Calculated properties

Q: What does r2SCAN on HSE06 geometries give for Ge_Al–Y_Al in wurtzite aluminum nitride (charge 0, spin 1/2, about C1 symmetry, nucleus: N with 2 Al at 1.83 to 1.84 Å, 1 Ge at 1.91 Å and 1 Y at 2.19 Å, 1.91 Å from the atom with the most spin) (remark: this charge is never the stable one)?
A: The atomic spin population (Voronoi partitioning) is 0.129 electrons.

Task: estimate the RPBE+D4 result for O diffusion along the coherent interface of Cu(111) with two sheets of h-BN (matched at 1:1 surface cells, rotated by 0°, BN strained by 0.7% and 0.7%) (remark: the same calculation in r2SCAN missed its lab check; an idealized interface).
Answer: Q along [-101] (formation + migration) 0.65 eV, Q along [1-21] (formation + migration) 0.65 eV, activation energy in the easiest direction minus the bulk value 0.07 eV and Qgb,min − Q_bulk + E_seg -2.36 eV

Q: What does r²SCAN give for an O atom (bonded to 2 In and 1 Ga; 2.74 Å from the defect) at interstitial H (charge +1; as a hydroxyl; nearest metals Ga at 2.5 Å, In at 2.7 Å, In at 2.9 Å, Zn at 3.1 Å and Ga at 3.1 Å) in amorphous 2:3:1 indium-gallium-zinc oxide (remark: such values missed their lab check; a learned potential made the glass)?
A: The ¹⁷O quadrupole coupling C_Q (eQV_zz/h) is -3.47 MHz and the quadrupole asymmetry parameter η is 0.77.

Task: estimate the HSE06 on r2SCAN geometries result for a Ga atom (bonded to 4 O; 2.99 Å from the defect) at interstitial H (charge -1; as H on metal; nearest metals Zn at 1.7 Å, In at 2.0 Å, Ga at 3.0 Å, In at 3.3 Å and Zn at 3.4 Å) in amorphous 3:2:1 indium-gallium-zinc oxide (remark: such values missed their lab check; a learned potential made the glass; usually not the lowest form at this charge; includes a lasting rearrangement of the glass).
Answer: C_Q(⁷¹Ga) 28.2 MHz

Q: What does LAK + Landauer transport give for Mo at the Σ9 symmetric tilt GB in fcc Ir with boundary plane (114) and tilt axis [1-10] (substituting for Ir, 0.8 solute atoms per nm²) (remark: the same calculation in r2SCAN missed its lab check on pure metals' clean boundaries; a lower structure may exist; may not be converged)?
A: The solute contribution to the specific grain boundary resistance is 0.043 fΩ m², the area-normalized resistance is 0.613 fΩ m², the mean electron reflectance is 55.2 % and the area-normalized Landauer conductance is 0.9010 ×10¹⁵ S/m².

Q: What does r2SCAN+rVV10//rev-vdW-DF2 give for HfHNF* dissociation to HfHN* + F* on the HfN(100) surface exposing both Hf and N (remark: this method puts whole depositions too far uphill)?
A: The reaction energy at infinite separation of the adsorbed species is 0.45 eV.

Task: estimate the PBE0-D3(BJ)/SMD//B3LYP-D4 with no outer waters result for the aqueous-phase ligand exchange [Mn(C3H2O4)(H2O)4] + C3H2O4²⁻ → [Mn(C3H2O4)2(H2O)2]²⁻ + 2 H2O (ligand, in any protonation state: malonate) (remark: the same calculation in ωB97M-V/SMD missed its lab check; the method's mean absolute error on like measurements is 10.0 log units).
Answer: log10 of the association constant at 25 °C 9.1

Task: estimate the binary-encounter-Bethe (BEB) theory on G0W0 levels//ωB97X-D3(BJ) result for gaseous BH(AsH3) (name: (arsine)hydridoboron) (remark: not checked against measurements; a ground state's spin is unsure; a species has a lower, rearranged form).
Answer: ionization rate constant Kiz for Maxwellian electrons at Te = 2 eV 8.9e-16 m³/s, ionization rate constant Kiz for Maxwellian electrons at Te = 3 eV 4.5e-15 m³/s, ionization rate constant Kiz for Maxwellian electrons at Te = 5 eV 2e-14 m³/s and ionization rate constant Kiz for Maxwellian electrons at Te = 10 eV 7.8e-14 m³/s

Q: What does RPBE//rev-vdW-DF2 give for surface-bound Al(CH3CH(CH2)CH3)Cl2 on NiAl (100), Al-terminated (remark: the same calculation in rev-vdW-DF2 missed its lab check on binding energies)?
A: The harmonic free energy of adsorption at 10 Pa and 200 °C is -0.18 eV, the harmonic free energy of adsorption at 10 Pa and 300 °C is 0.10 eV and the harmonic free energy of adsorption at 10 Pa and 400 °C is 0.38 eV.

Task: estimate the transition-state theory on r2SCAN+rVV10 result for the etch step *TiF + *O + HF(g) + HF(g) → *TiF-F + *O-H + HF(g), where F is shared with Ti (HF splitting its H-F bond over TiF and O, with a second HF as the proton's relay) on fluorinated anatase TiO2(101) with 5.2 terminal and 5.2 bridging F per nm² (at a site with one Ti that starts bonded to O at 1.86, O at 1.93, O at 1.93, O at 1.96, O at 2.00 and F at 1.98 Å, 1.16 nm² cell) (remark: not checked against measurements; the products lie above the transition state).
Answer: common logarithm of the rate coefficient in s⁻¹ for crossing the barrier from the adsorbed state at 25 °C -2.8, common logarithm of the rate coefficient in s⁻¹ for crossing the barrier from the adsorbed state at 250 °C 2.7 and common logarithm of the rate coefficient in s⁻¹ for crossing the barrier from the adsorbed state at 600 °C 5.6

Q: What does r2SCAN with HSE06 band edges give for Pt_i in hafnium silicate (space group #141) (remark: a lower state may be missing; a charge may not be stable)?
A: The ZPL (e⁻ capture at q = +1) is 4.30 eV, the lattice reorganization energy λ (e⁻ capture, initial q = +1) is 1.60 eV, the average phonon energy for electron capture in charge state +1 is 62 meV, the lower-bound Huang-Rhys factor for capture of an electron by the defect with charge +1 is 25.8, the classical nonradiative multiphonon (NMP) barrier for electron capture in charge state +1 is 1.14 eV and the emission linewidth at 300 K for electron capture by the +1 charge state is 0.81 eV.

Q: What does rev-vdW-DF2 with HSE06 band edges give for F_As in ordered AlSb0.125As0.875 (space group #216) (an ordered alloy, on the 24g site with 4 Al neighbours at a mean 2.47 Å, with the pure elements as reservoirs) (remark: not checked against measurements)?
A: The formation energy for EF in the middle of the band gap is -1.92 eV and the ground-state defect charge for EF − EV = Eg/2 is 0.00 e.

Task: estimate the RPBE on rescaled rev-vdW-DF2 geometries result for subsurface O_i beneath Al/Ru-terminated RuAl(110) (the most weakly bound atom of an adsorbed layer of 10.5 O atoms/nm² (8 per cell), with the others left on the surface, most stable site up to 2.15 Å deep) (remark: the same calculation in rev-vdW-DF2 missed its lab check on pure metals).
Answer: ΔE relative to on-surface O 1.03 eV

Task: estimate the PBEsol result for polar orthorhombic HfO2 (space group 29) with cation-site In at 6.25% and compensating O vacancies on 1.56% of the O sublattice ((111) film at -2% biaxial strain, one quasi-random Hf30In2O63 cell, uniform polarization reversal with oxygen crossing the cation planes, through Pbcm) (remark: not checked against measurements).
Answer: transition-state energy for polarization switching, relative to the initial polar state 158.5 meV per formula unit, relative energy of the reversed state (initial state = 0, dopants not redistributed) 9.2 meV per formula unit and spontaneous polarisation along c, taken as half the switched charge 66.8 μC cm⁻²

Q: What does HSE06 on r2SCAN geometries give for an O atom (bonded to 1 In and 4 Zn; 2.98 Å from the defect) at an O vacancy with one H 2.6 Å away (charge -1; as H on metal; the missing O was bonded to 3 In and 1 Zn; the metals nearest to the vacant site are In at 1.8 Å, Zn at 2.3 Å, In at 2.3 Å, In at 2.6 Å and Zn at 2.8 Å) in amorphous 2:1:3 indium-gallium-zinc oxide (remark: such values missed their lab check; a learned potential made the glass; it may ionize in a larger cell; metals trap two of the electrons, and in HSE06 such forms are almost never as stable as charge +1)?
A: The ¹⁷O quadrupole coupling C_Q (eQV_zz/h) is -1.34 MHz.

Q: What does G0W0@ωB97X-D3(BJ)//ωB97X-D3(BJ) give for gaseous P(SiH3) (name: (silyl)phosphorus) (remark: not checked against measurements)?
A: The binding energy of the occupied level numbered 7 from the HOMO, degenerate sets counted once is 17.3 eV, the binding energy of the occupied level numbered 8 from the HOMO, degenerate sets counted once is 19.0 eV and the binding energy of the occupied level numbered 9 from the HOMO, degenerate sets counted once is 20.2 eV.

Task: estimate the harmonic transition-state theory on r2SCAN+rVV10//rev-vdW-DF2 result for scission of surface-bound CH3OH into surface-bound CH3 and OH on Mo(321) predosed with Br to 6.3 atoms/nm² (1.11 nm² cell) (remark: the same calculation in rev-vdW-DF2 missed its lab check on clean surfaces' barriers; a structure isn't fully relaxed; the layer rearranges into a higher form than its reference, and a lower one may exist; a lower path, on which other bonds change too, may exist).
Answer: 200 °C forward rate constant, log10(k/s⁻¹) 6.7, 300 °C forward rate constant, log10(k/s⁻¹) 8.2, 400 °C forward rate constant, log10(k/s⁻¹) 9.3 and log10 of the site-normalized backward rate constant in s⁻¹ at unit coverages, 300 °C -6.7

Task: estimate the optB88-vdW//rev-vdW-DF2 result for the reaction Hf(CH3O)(MeCp)(CH3)* → Hf(MeCp)(CH3)* + CH3O* on Si-terminated HfSi(210) (axes b < c < a) (remark: the same calculation in rev-vdW-DF2 missed its lab check).
Answer: forward activation barrier from the adsorbed reactant 1.32 eV

Q: What does r2SCAN-D4/SMD//B3LYP-D4 with 12 explicit outer waters give for the aqueous equilibrium [WO2(OH)2(H2O)2] + C2H4O2 ⇌ [WO2(C2H3O2)(OH)(H2O)2] + H2O (ligand, in any protonation state: acetate) (remark: not checked against measurements, and ωB97M-V/SMD's mean absolute error on binding constants is 2.5 log units)?
A: The log K value for the reaction at 25 °C is 1.2.

Q: What does HSE06 give for Os_Si in 4H-silicon carbide (space group #186) (4H polytype, charge +1, spin 1/2, on the quasi-cubic site of Si, about Cs symmetry, nucleus: Si with 4 C at 1.87 to 1.91 Å, 3.09 Å from the atom with the most spin, mean of 2 alike)?
A: The atomic spin population (Voronoi partitioning) is 0.018 electrons, the net s-electron spin within the atom's projector augmented-wave sphere is 0.004 electrons, the integrated p spin density inside the atomic PAW sphere is 0.011 electrons and the Nd↑ − Nd↓ in the atom's PAW sphere is 0.002 electrons.

Q: What does HSE06-D3(BJ)//r2SCAN+rVV10 give for the reaction O-Cu(dmap)* + N2H4 → O-Cu(NHNH2)* + Hdmap (co-reactant's ligand exchange; following O-H* + Cu(dmap)2 → O-Cu(dmap)* + Hdmap; the grafted Cu is bonded to one O and one OH of the surface; dmap = 1-dimethylamino-2-propoxo) on SiO2(101) surface (α-cristobalite) bearing 4.9 OH/nm² as single silanols (1.63 nm² cell) (remark: not checked against measurements; the reference surface relaxed to a lower form)?
A: The precursor-state adsorption energy before reaction (negative = bound) is -0.91 eV, the reaction energy ΔE, separated reactants → separated products is 1.08 eV, the overall reaction energy at the best site found, separated reactants to separated products is 0.72 eV, the E_rxn with the gaseous product still adsorbed, relative to the separated reactants is 0.07 eV and the energy cost of desorbing the gaseous product from the surface is 1.00 eV.

Q: What does PBEsol give for Si-doped polar orthorhombic Hf0.25Zr0.75O2 (Pca2₁) with Si on 3.12% of cation sites (stress-free, one quasi-random Zr24Hf7SiO64 cell, uniform polarization reversal through the tetragonal structure) (remark: the same calculation in r2SCAN+rVV10 missed its lab check; real films switch at far lower fields)?
A: The intrinsic coercive field for forward switching, from the steepest slope of the energy path is 8.4 MV/cm and the intrinsic Ec from the steepest slope of the path (backward) is 7.7 MV/cm.

Q: What does r2SCAN+rVV10 give for a single Li atom on free-standing 1L 1H-MoS2 with one S vacancy in the upper face at ε = +6% (biaxial tension) (at the transition state for passing through)?
A: The height above the mid-plane of the sheet is 0.00 angstrom, the QB(Li) is 0.84 e, the local magnetic moment on the Li atom from Hirshfeld partitioning is 0.00 Bohr magnetons, the total spin moment of the cell is 1 Bohr magnetons, the minimum Li–S distance is 2.08 angstrom and the minimum Li–Mo distance is 2.37 angstrom.

Task: estimate the RPBE on rescaled r2SCAN geometries result for Cl trapped at a vacancy of Ir in IrO2 (space group P42/mnm) (remark: not checked against measurements).
Answer: log₁₀ cv for 50% Cl trapping at 100 °C (cv in vacancies per host atom) -44.6, log₁₀ cv for 50% Cl trapping at 400 °C (cv in vacancies per host atom) -24.7 and log₁₀ cv for 50% Cl trapping at 800 °C (cv in vacancies per host atom) -15.4